Calculated properties

compound, space group, theory, remark, p-type limit of EF − EV [eV], n-type doping limit below the CBM [eV]
AgCuCdGeSe4, I-4, r²SCAN+rVV10 with HSE06 band edges, only lower bounds, 0.33, 0.15